First-principles data

Al5GaAs5Sb in P3m1, Te on the Sb site, 1 in 4 by rev-vdW-DF2 (remark: doubtful: it includes the strain energy of another functional's geometry) → substitution energy 0.0 eV
scheelite-type zirconium germanate, Se on the Ge site, 1 in 4 by DFT (PBEsol) → substitution energy 4.3 eV
lithium mercury aluminum selenide (LiHg2AlSe4) in I-4, Zn on the Hg site (site 1 of 2), 1 in 10 by WC (remark: doubtful: it includes the strain energy of another functional's geometry) → substitution energy -0.7 eV
Si2CN4 in Aea2, Sn on the C site, 1 in 4 by vdW-DF3-opt1 (remark: doubtful: it includes the strain energy of another functional's geometry) → substitution energy 3.4 eV